Computed values

Within DFT-HSE06, AlPt₂Sc₂ (Immm) is found to have a density of states within about 0.2 eV of the Fermi level of 0.382 states/eV per atom.